Calculated properties

At the rMGGAC level, K2MgCdAs2 in P-4m2, #115 (remark: doubtful) shows a hole mass (harmonic mean over directions) of 0.629 m_e. At the optPBE-vdW level, AuSeCl in P-1, #2 (remark: doubtful) shows a hole mass (harmonic mean over directions) of 1.683 m_e. At the rVV10 level, MgSn2GeO4 in I4mm, #107 shows a hole mass (harmonic mean over directions) of 1.915 m_e and a highest zone-centre vibration of the computed cell of 545.7 cm⁻¹. According to r2SCAN meta-GGA, MgCd2Zn2O5 in R3m, #160 has a hole mass (harmonic mean over directions) of 0.612 m_e. According to HLE17, InAl2NP2 in Imm2, #44 (remark: doubtful) has a hole mass (harmonic mean over directions) of 0.371 m_e. At the r2SCAN meta-GGA level, LiCd2AlSe4 in I-42m, #121 shows a hole mass (harmonic mean over directions) of 0.435 m_e. According to r2SCAN meta-GGA, Cs3AgO2 in Ibam, #72 (remark: doubtful) has a hole mass (harmonic mean over directions) of 2.834 m_e. At the mBJ level, magnesium titanium trioxide (MgTiO3) in R32, #155 (remark: doubtful) shows a hole mass (harmonic mean over directions) of 2.290 m_e. At the r2SCAN+D4 level, MgCd6O7 in Imm2 shows a hole mass (harmonic mean over directions) of 0.337 m_e. According to DFT (PBEsol), CdAlPSe in R3m, #160 has a hole mass (harmonic mean over directions) of 0.282 m_e, a shear modulus (Hill average) of 28.36 GPa, a Young's modulus (Hill average) of 74.66 GPa, an elastic constant C11 of 107.6 GPa and an elastic constant C12 of 44.93 GPa. At the r2SCAN meta-GGA level, Ag2ZnI4 in I-4 shows a hole mass (harmonic mean over directions) of 0.598 m_e. According to mBEEF, rubidium aluminate (RbAlO2) in I-42d, #122 has a hole mass (harmonic mean over directions) of 1.933 m_e.